DFT results

[harmonic transition-state theory on r2SCAN+rVV10//rev-vdW-DF2] reaction Ta((CH3)3CN)(N(CH3)2)(NH2)* → Ta((CH3)3CN)(HN(CH3)2)(NH)* on N-terminated ε-TaN(10-11) (remark: the same calculation in rev-vdW-DF2 missed its lab check on barriers): log10(k1/s⁻¹), forward step, T = 200 °C = -3.2, log10(k1/s⁻¹), forward step, T = 300 °C = -0.4, log10(k1/s⁻¹), forward step, T = 400 °C = 1.6, decadic logarithm of the backward rate coefficient in s⁻¹ at 300 °C = 0.8
[r2SCAN+rVV10] Ru(0001) covered by a quarter monolayer of hcp-hollow O in a (2×2) structure, band of the Ru-O stretch of O bonded to C and three Ru (2 modes per cell) at the reacting site after the step MeOH → OMe* + H* (MeOH dissociates at a bond to H), 1.0 nm² cell (remark: the product may have lower forms): avg. bond length (stretching bonds) = 2.137 angstrom, bond-projected interatomic force constant in Cartesian coordinates = 5.1 eV/Å², fraction of the band's vibrational character from the assigned motion = 60 %
[r2SCAN ΔSCF on r2SCAN+rVV10 geometries] pristine platinum (111) substrate, surface Pt atom (bonded to 9 Pt, and to N of the adsorbate; 0.1 Å above the adsorbate-free surface's top heavy atom; one of 2 alike) beside the adsorbed product of the step Hf(NMe2)4 → Hf(NMe2)3* + NMe2*, coverage 0.94 per nm² (remark: its lab check passed, but had no case like this; the program warned about the relaxation's electronic state; the product may have lower forms): EB(Pt 4f7/2) (EF = 0, calibrated to one experimental line) = 71.42 eV, XPS chemical shift of Pt 4f7/2 from the substrate component = 0.36 eV, initial-state contribution to the substrate-referenced platinum 4f7/2 binding-energy shift = 0.18 eV, ΔBE_final(Pt 4f7/2) vs. substrate peak = 0.18 eV
[r2SCAN+rVV10] short-circuited TaN(111)/Pca2_1-Hf0.5Zr0.5O2(001)/TaN(111) heterostructure with each electrode terminated by its Ta plane, 8 cation planes thick, ordered alloy, rock-salt TaN strained to fit the film, abrupt single-domain model, polarization counted from cubic fluorite (remark: not checked against measurements; an electrode reconstructed): out-of-plane internal field E_int in the film (positive if parallel to the polarization) = 4.7 MV/cm